Calculated properties

[LDA] ScCd₃AlO₆ (R3m): hole effective mass (harmonic mean over directions) = 3.394 m₀